crystal & case & functional & remark & ΔE$_{B}$(O 1s, initial state) with respect to the pristine-film O average [eV] & O 1s binding energy shift in the initial-state approximation, relative to the same atom without the defect [eV] \\
\hline
amorphous oxide with a metal composition of In:Ga:Zn = 2:1:1 & O atom (bonded to 3 Ga; 2.55 Å from the defect) at interstitial H (charge -1; as a hydroxyl; nearest metals In at 2.7 Å, In at 2.8 Å, In at 2.9 Å, Ga at 2.9 Å and Ga at 2.9 Å) & r²SCAN & not checked against measurements; a learned potential made the glass; metals trap two of the electrons, and in HSE06 such forms are almost never as stable as charge +1; includes a lasting rearrangement of the glass; without the cell's charged background, about 0.2 eV higher per unit of positive charge; with the core hole its sign may differ & 0.29 & 0.17 \\
amorphous gallium zinc oxide with an atomic Ga:Zn ratio of 1:1 & O atom (bonded to 2 Ga and 1 Zn; 3.43 Å from the defect) at interstitial H (charge -1; as a hydroxyl; nearest metals Ga at 2.2 Å, Ga at 2.4 Å, Zn at 2.4 Å, Zn at 2.6 Å and Zn at 2.7 Å) & r²SCAN & not checked against measurements; a learned potential made the glass; metals trap two of the electrons, and in HSE06 such forms are almost never as stable as charge +1; includes a lasting rearrangement of the glass; without the cell's charged background, about 0.2 eV higher per unit of positive charge; with the core hole its sign may differ & 0.25 & -0.14 \\
InGaZnO$_{4}$ (amorphous) & O atom (bonded to 1 Ga and 2 Zn; 3.24 Å from the defect) at an O vacancy (charge 0; the missing O was bonded to 2 In and 1 Zn; nearest metals Zn at 1.7 Å, In at 1.8 Å, In at 2.2 Å, Zn at 2.7 Å and Zn at 3.1 Å) & r²SCAN & not checked against measurements; a learned potential made the glass; with the core hole its sign may differ & -0.08 & 0.10 \\
amorphous indium zinc oxide with an atomic In:Zn ratio of 1:3 & O atom (bonded to 2 In and 2 Zn; 2.77 Å from the defect) at an O vacancy holding two H (charge +2; as one H on metal and a hydroxyl; the missing O was bonded to 2 In and 2 Zn; nearest metals Zn at 1.8 Å, Zn at 2.3 Å, In at 2.5 Å, In at 2.6 Å and Zn at 2.8 Å) & r²SCAN & not checked against measurements; a learned potential made the glass; without the cell's charged background, about 0.2 eV higher per unit of positive charge; with the core hole its sign may differ & -0.28 & 0.32 \\